{"compound": "ordered Mg0.6Hg0.2Zn0.2S", "space_group": "#160", "system": "(11-20) plane strained biaxially by +1%", "method": "r2SCAN meta-GGA", "mean atomic volume [Å³/atom]": 22.9}
{"compound": "InPt5Pd2", "space_group": "#139", "method": "r²SCAN+SOC", "density of states within about 0.2 eV of the Fermi energy [states/eV per atom]": 1.042}